DFT results

zirconium aluminum carbide (Zr2AlC) (space group R-3m), (11-20) slab, 6.6 Å film by r2SCAN → work function Φ 3.06 eV
In2Au2Sn3 (space group I4mm), Ag substituting for In (12-fold site), 1 in 10 by optB88-vdW → density of electronic states g(E) within roughly 0.4 eV on either side of the Fermi level 0.397 states/eV per atom
AgTl2VCl6, (10-10) film, about 12 Å thick (on the ordered crystal's own axes) by HSE06 → maximum spin magnetic moment on a single atom 1.814 Bohr magnetons
CrCo3 intermetallic, (0001) thin film, about 8 Å thick, with Ir for the outermost Co by PBEsol → average nearest-neighbour interatomic distance 2.422 Å, out-of-plane distance between the outermost atoms 6.118 Å, substituent–host NN distance in the slab 2.454 Å
Ti2V2W3 intermetallic (space group R-3m), (10-11) slab, 7.5 Å film by HSE06 → magnetic moment per atom 0.68 Bohr magnetons per atom
Ni3Sn intermetallic (space group I4/mmm), substitutional bismuth impurity at the tin site (Bi_Sn), 1 in 8 by HSE06 → substitutional energy 1.14 eV
magnesium cadmium mercury selenide (Mg4CdHgSe6) (space group P1) by LDA (remark: doubtful: it includes the strain energy of another functional's geometry) → Mg2CdSe3–Mg2HgSe3 mixing energy (Cc endmembers as reference) 0.090 meV/atom
WMo9Ge6 (space group C2), V substituting for Mo (6-fold site), 1 in 18 by HSEsol → density of electronic states g(E) within roughly 0.4 eV on either side of the Fermi level 0.447 states/eV per atom
La2Ir2Cu intermetallic (space group C2/m), substitutional barium impurity at the lanthanum site (Ba_La), 1 in 12 by PBEsol (remark: doubtful: it relaxed to a cell whose proportions differ from the given one's by over 8%) → substitutional energy 1.28 eV
lanthanum rhodium palladium phosphide (LaRhPdP2) (space group P4/nmm), (100) slab, 4.2 Å film by PBEsol → work function Φ 4.04 eV
CsAuTe (space group Pmma), (001) surface, 21.8 Å film by PBEsol → calculated band-gap energy 1.09 eV
Sc4RuCo intermetallic (space group I422), (100) slab, 12.5 Å film by r2SCAN → average nearest-neighbour interatomic distance 2.490 Å, height difference between the highest and lowest nuclei in the film 11.18 Å, shortest interatomic distance 2.414 Å
titanium nitride (Ti4N5) (space group I4/m), substitutional tungsten impurity at the titanium site (W_Ti), 1 in 16 by r2SCAN → density of electronic states g(E) within roughly 0.4 eV on either side of the Fermi level 0.258 states/eV per atom
BiSO3F (space group P21/m) by r2SCAN → cell volume per atom 17.4 Å³ per atom
CoNi2 intermetallic, (001) thin film, about 10 Å thick, with Ru for the outermost Ni by HSE06 → density of electronic states g(E) within roughly 0.2 eV on either side of the Fermi level 0.330 states/eV per atom, spin polarization ratio near the Fermi energy -22.45 %, maximum spin magnetic moment on a single atom 2.371 Bohr magnetons
Cu2CdSnS4 (copper cadmium tin sulfide) (space group C2) by PBEsol → cell volume per atom 20.8 Å³ per atom
AlZnCo2Ir2Ti2 (space group P-4m2), neutral iridium on the titanium site (Ir_Ti) (site 2 of 2), 32-atom cell by PBEsol+DMFT → long-time d-shell moment in the paramagnet (maximum over sites) 0.675 Bohr magnetons, largest instantaneous d-electron local moment 1.570 Bohr magnetons
RuBiSb (space group P21/c) by MACE-MPA-0 (machine-learned potential) → shear modulus (VRH average) 53.34 GPa, modulus of elasticity (Hill average) 134.4 GPa, ν (Hill average) 0.260, longitudinal wave velocity of the polycrystalline aggregate 4.002 km/s, transverse acoustic velocity v_T in polycrystalline form 2.279 km/s, Debye characteristic temperature from elastic data 264.2 K
TiIrAu intermetallic (space group C2/m) by r2SCAN → lattice parameter a 9.569 Å, b 2.949 Å, c-axis lattice parameter 7.259 Å
AlInCu2S2Se2 (space group C2), substitutional phosphorus impurity at the selenium site (P_Se), 1 in 10 by HSE06 (remark: doubtful: the cells may be in different spin or electronic states, so their differences needn't come from the stated change) → calculated maximum gap around the Fermi energy 1.589 eV, calculated energy gap between occupied and unoccupied states 0.000 eV
LuIn5C3At6 (space group P31m) by PET-MAD-S 1.6 (machine-learned potential) (remark: doubtful: it includes the strain energy of another functional's geometry) → heat of formation 0.02 eV per atom
KNa2P (space group Pmmn), (100) surface, 9.8 Å film by r2SCAN → γ_surf 0.48 J m⁻²
Ir3Co intermetallic, (100) thin film, about 8 Å thick, with Fe for the outermost Co by r2SCAN (remark: doubtful) → work function Φ 5.19 eV
Sr2Rh4Ga3Sn (space group P-4m2) by SCAN → density of electronic states g(E) within roughly 0.4 eV on either side of the Fermi level 0.440 states/eV per atom